gaseous SeH(NHtBu), name: (tert-butylamido)hydridoselenium | ωB97M-V without VV10//ωB97X-D3(BJ) (remark: not checked against measurements) | α_iso (static, electronic) 13.1 Å3